{"compound": "rock-salt ZnO", "experiment": "ZnO (P63mc): band gap 3.37 eV (300 K)", "method": "r2SCAN", "calculated E_g (direct) [eV]": 2.559}
{"compound": "HfGeO4", "space_group": "I41/a", "method": "PBE", "calculated E_g (direct) [eV]": 4.402}
{"compound": "Te2GeO6", "space_group": "P21/c", "method": "HSE06@PBE", "calculated E_g (direct) [eV]": 5.443}
{"compound": "Al₃PAs₂(100)", "space_group": "I-4m2, No. 119", "system": "3.9 Å thick film", "method": "r2SCAN", "calculated E_g (direct) [eV]": 2.537}